DD-RSH-CAM gives substitutional Ni on the Si site (NiSi) in 3C-SiC in F-43m a d_min(Ni–C), q = +1 of 2.00 Å, a distance of the Ni atom from the lattice site, charge +1 of 0.08 Å, a d_min(Ni–C), q = 0 of 1.96 Å, a distance of the Ni atom from the lattice site, charge 0 of 0.04 Å, a d_min(Ni–C), q = -1 of 1.98 Å and a distance of the Ni atom from the lattice site, charge -1 of 0.00 Å.